DFT results

r2SCAN+rVV10 predicts that 1-methoxy-2-methyl-2-propanol adsorbed on bare Cu(111) (coverage 1.14 per nm², intact) has a shortest bond from adsorbate O to surface Cu of 2.18 Å and a largest change in C-O bond length on adsorption of 0.027 Å.